SnSi2O6 (C2, No. 5), Ga replacing Sn (Ga(Sn)), 1 in every 4 substituted | PBE+D3(BJ) (remark: doubtful: it includes the strain energy of another functional's geometry) | substitution energy E_sub: 1.61 eV
ordered Ta0.75Nb0.25 (Fm-3m, No. 225), W replacing Ta (W(Ta)) (next to 4 Nb and 4 Ta), 1 in every 24 substituted | PBE (remark: doubtful: it includes the strain energy of another functional's geometry) | substitution energy E_sub: -0.13 eV
Sn3PtS6Se2 (P1), I substituting for Se (next to 1 Pt and 2 Sn), 1 in 4 | SevenNet-l3i5+D3(BJ) (machine-learned potential) | substitution energy E_sub: -0.28 eV
SnZrS4 (Imma, No. 74), P replacing S (P(S)) (next to 1 Sn and 2 Zr), 1 in every 16 substituted | LDA | substitution energy E_sub: 2.30 eV
Mo5B2Si (Fmmm, No. 69), C replacing B (C(B)), 1 in every 8 substituted | LDA (remark: doubtful: it includes the strain energy of another functional's geometry) | substitution energy E_sub: 1.66 eV
IrWO4 (Cmmm, No. 65), Ta replacing W (Ta(W)), 1 in every 4 substituted | PET-OMAD-S (machine-learned potential) | substitution energy E_sub: -2.73 eV
Cu2CaSrSb2 (P-3m1, No. 164), Pt replacing Cu (Pt(Cu)), 1 in every 8 substituted | PET-OMAD-S (machine-learned potential) | substitution energy E_sub: -0.54 eV
B3 BeSe, Te replacing Se (Te(Se)), 1 in every 27 substituted | TPSS (remark: doubtful: it includes the strain energy of another functional's geometry) | substitution energy E_sub: 1.27 eV